## hexagonal MnIr [P63/mmc, hexagonal]
DFT-PBE results
largest local moment: 2.92 μ_B
magnetization: 0.00 T
Fermi-level spin polarization magnitude: 0.0 %
ferromagnetic stabilization energy relative to the lowest competing magnetic order: -197 meV per magnetic atom

## tetragonal KNaMn2As2 [P4/nmm, tetragonal]
DFT-r2SCAN results
largest local moment: 4.03 μ_B
magnetization: 0.00 T
ferromagnetic stabilization energy relative to the lowest competing magnetic order: -416 meV per magnetic atom

## monoclinic CuAlF5 [P2/m, monoclinic]
DFT-r2SCAN results
largest local moment: 0.74 μ_B
magnetization: 0.00 T
ferromagnetic stabilization energy relative to the lowest competing magnetic order: -80.4 meV per magnetic atom

## cubic FeCrF6 [Fm-3m, cubic]
r2SCAN+U results
largest local moment: 4.11 μ_B
magnetization: 0.21 T
ferromagnetic stabilization energy relative to the lowest competing magnetic order: -5.2 meV per magnetic atom